According to DFT (r2SCAN), LiCu3UO8 [P3m1] has an atomic volume of 10.7 Å³/atom.
At the r²SCAN+U+rVV10 level, CrVTeBr3 [Pm] shows a calculated density of 4.87 g/cm³.
At the r²SCAN+rVV10 level, (NH4)2WCl6 [Fm-3m] shows a total magnetic moment per atom of 0.00 μB/atom.
According to GW (G0W0 from r²SCAN), Li7N2F [P-3m1] (start: r²SCAN) has a calculated Eg of 3.37 eV.
According to hybrid DFT (HSE06), Bi2Sn2Te5 [P-3m1] has a calculated minimum vertical gap between the valence and conduction bands of 0.86 eV, a calculated density of 6.83 g/cm³ and a decomposition energy ΔEd (compound minus competing phases) of 3 meV atom⁻¹.
According to hybrid DFT (HSE06), LiBaI3 [Imma] has a calculated minimum vertical gap between the valence and conduction bands of 4.08 eV.
According to DFT (r2SCAN), LuFe4Ga8 [I4/mmm] (remark: the magnetic order is undecided) has a total magnetic moment per atom of 0.66 μB/atom.
According to DFT (r2SCAN), LaAgAs2 [Pnma] has a total magnetic moment per atom of 0.00 μB/atom.